Task: estimate the MEAM (force field) result for the (110) surface of MnFe3Ni2 (space group P4mm) (4.0 Å film).
Answer: surface energy 1.89 J/m²